DFT results

LuBiO3 in R3c by r²SCAN with spin–orbit coupling => r2SCAN Eg w/ SOC 2.98 eV
ThTlTe2Br in No. 11 by r²SCAN with spin–orbit coupling => r2SCAN Eg w/ SOC 1.65 eV
ZnWN2 in P63/mmc by r²SCAN with spin–orbit coupling => r2SCAN Eg w/ SOC 0.49 eV
MoNaKO2F4 in No. 129 by r²SCAN with spin–orbit coupling => r2SCAN Eg w/ SOC 1.97 eV
C18H48Ge4Si in No. 146 by r²SCAN with spin–orbit coupling => r2SCAN Eg w/ SOC 4.96 eV
C6H9ClN2O2 in C2/c by r²SCAN with spin–orbit coupling => r2SCAN Eg w/ SOC 4.47 eV
KRb2SbF6 in No. 146 by r²SCAN with spin–orbit coupling => r2SCAN Eg w/ SOC 4.97 eV
Ca2MgO2Br2 in I4/mmm by r²SCAN with spin–orbit coupling => r2SCAN Eg w/ SOC 4.56 eV
rubidium yttrium telluride RbYTe2 in No. 194 by r²SCAN with spin–orbit coupling => r2SCAN Eg w/ SOC 1.41 eV
Rb3Tl2Cl3F2 in I4/mmm by r²SCAN with spin–orbit coupling => r2SCAN Eg w/ SOC 4.18 eV
Li2CdP4O12 in Pnma by r²SCAN with spin–orbit coupling => r2SCAN Eg w/ SOC 5.51 eV
Cs4GeO4 in P-1 by r²SCAN with spin–orbit coupling => r2SCAN Eg w/ SOC 2.83 eV
SrS2O7 in No. 2 by r²SCAN with spin–orbit coupling => r2SCAN Eg w/ SOC 6.36 eV
C6H3Br3N2 in No. 29 by r²SCAN with spin–orbit coupling => r2SCAN Eg w/ SOC 3.77 eV
BaSrMgP2 in Cmc21 by r²SCAN with spin–orbit coupling => r2SCAN Eg w/ SOC 1.45 eV
Cs2RbTaTe4 in I-42m by r²SCAN with spin–orbit coupling => r2SCAN Eg w/ SOC 1.56 eV
CsMoO11N3 in No. 5 by r²SCAN with spin–orbit coupling => r2SCAN Eg w/ SOC 3.06 eV
TlS2IO8 in No. 12 by r²SCAN with spin–orbit coupling => r2SCAN Eg w/ SOC 3.01 eV
C16H13N3S in No. 2 by r²SCAN with spin–orbit coupling => r2SCAN Eg w/ SOC 2.42 eV
cesium thallium vanadium selenide CsTl2VSe4 in No. 121 by r²SCAN with spin–orbit coupling => r2SCAN Eg w/ SOC 1.84 eV
sodium calcium cadmium arsenide Na2CaCdAs2 in No. 26 by r²SCAN with spin–orbit coupling => r2SCAN Eg w/ SOC 0.65 eV
C6H12N2O6P2Zn2 in No. 14 by r²SCAN with spin–orbit coupling => r2SCAN Eg w/ SOC 5.84 eV
Zn2TeSe in No. 160 by r²SCAN with spin–orbit coupling => r2SCAN Eg w/ SOC 0.81 eV; vs experiment: ZnSe0.5Te0.5 (alloy, F-43m): band gap = 2.12 eV
thallium calcium gallium oxide TlCaGaO4 in No. 63 by r²SCAN with spin–orbit coupling => r2SCAN Eg w/ SOC 1.14 eV
Ag4BrClF2 in Pmmn by r²SCAN with spin–orbit coupling => r2SCAN Eg w/ SOC 0.81 eV
KCsB8O12F2 in No. 150 by r²SCAN with spin–orbit coupling => r2SCAN Eg w/ SOC 6.97 eV
AgGa(SeO4)2 in P-3 by r²SCAN with spin–orbit coupling => r2SCAN Eg w/ SOC 2.58 eV
cesium bismuth mercury sulfide CsBiHg2S4 in No. 23 by r²SCAN with spin–orbit coupling => r2SCAN Eg w/ SOC 1.33 eV
AgSeCl5 in No. 15 by r²SCAN with spin–orbit coupling => r2SCAN Eg w/ SOC 1.70 eV
C20H20N10NiO2S4 in P-1 by r²SCAN with spin–orbit coupling => r2SCAN Eg w/ SOC 1.64 eV
AcZnGeI in R-3m by r²SCAN with spin–orbit coupling => r2SCAN Eg w/ SOC 0.56 eV
thallium zinc iodide Tl2ZnI4 in No. 4 by r²SCAN with spin–orbit coupling => r2SCAN Eg w/ SOC 2.60 eV